DFT results

## HfO2:(Mg,Mo) in the polar Pca2₁ phase, on 3.12% and 3.12% of cation sites respectively, no applied stress, one quasirandom Hf30MgMoO64 supercell, lowest-energy route found for polarity inversion of 32 f.u., path unconstrained
r2SCAN+rVV10 results
VTS per cation: 33.18 Å³
theoretical energy gap (at the transition state): 2.54 eV

## amorphous In-Zn oxide (In:Zn = 1:1), O atom (bonded to 1 In and 3 Zn; 3.10 Å from the defect) at interstitial H (charge +1; as a hydroxyl; nearest metals Zn at 2.5 Å, Zn at 2.5 Å, In at 2.6 Å, Zn at 2.9 Å and Zn at 2.9 Å)
DFT-r2SCAN results
remark: not checked against measurements; a learned potential made the glass; without the cell's charged background, about 0.2 eV higher per unit of positive charge; with the core hole its sign may differ
O 1s binding energy shift without final-state effects, relative to the O average in the defect-free film: -0.01 eV
initial-state O 1s core-level binding energy shift relative to the same atom in the defect-free structure: -0.02 eV